Computed values

Crystal; Space group; System; Theory; Remark; Result
ZrV5C4; P3m1; on the lattice of ZrTi5C4; DFT-PBEsol; doubtful: a control may not isolate what it is meant to, or may not be quite as described; density of states within about 0.2 eV of the Fermi level 0.851 states/eV per atom
AuGa₄Sb; R3̄m, no. 166; -; DFT-HSE06; -; density of states within about 0.2 eV of the Fermi level 0.374 states/eV per atom
W8Pt; I4/mmm; -; DFT-PBEsol; -; "density of states within about 0.2 eV of the Fermi level 0.795 states/eV per atom; shear modulus (Hill average) 108.5 GPa; Young's modulus (Hill average) 291.8 GPa; elastic constant C11 423.3 GPa; elastic constant C12 264.8 GPa; elastic constant C13 247.2 GPa"
Pt₄Cu₃Al; I4/mmm, no. 139; -; AM05; -; density of states within about 0.2 eV of the Fermi level 0.393 states/eV per atom
Mn2Fe3Ga3; Pmmm; -; rMS-RPBEl; -; "density of states within about 0.2 eV of the Fermi level 0.527 states/eV per atom; spin polarisation near the Fermi level -23.65 %; largest spin moment on one atom 2.978 μB"
ZrTaI₆; P3̄1m, no. 162; -; r2SCAN+D3(BJ); doubtful: a missing or small moment may come from starting with too little spin, or none; density of states within about 0.2 eV of the Fermi level 0.815 states/eV per atom
RuIrNi₃Al₅; P4mm, no. 99; +3% (001) biaxial strain, out-of-plane dimension fixed; DFT-r2SCAN; -; "density of states within about 0.2 eV of the Fermi level 0.406 states/eV per atom; mean in-plane stress, positive in tension 10.83 GPa"
MnNi₆Zn; P6̄m2, no. 187; -1.2% uniaxial strain parallel to [11̄00]; DFT-PBEsol; -; "density of states within about 0.2 eV of the Fermi level 1.060 states/eV per atom; spin polarisation near the Fermi level -29.89 %; largest spin moment on one atom 3.016 μB; uniaxial stress, positive in tension -2.873 GPa"
Zr2V2C3; R3m; on the lattice of Ta2V2C3; DFT-r2SCAN; -; density of states within about 0.2 eV of the Fermi level 0.410 states/eV per atom
PtNiAg₂Al₆; Amm2, no. 38; -; DFT-r2SCAN; -; density of states within about 0.2 eV of the Fermi level 0.211 states/eV per atom
Zn₂LaAuTe₄; P2/m, no. 10; -; DFT-PBEsol; doubtful: the cell's symmetry or starting geometry may have kept it from a lower structure; density of states within about 0.2 eV of the Fermi level 0.294 states/eV per atom
Hf4Pt3Au; Pm; -; r2SCAN+rVV10; -; density of states within about 0.2 eV of the Fermi level 0.438 states/eV per atom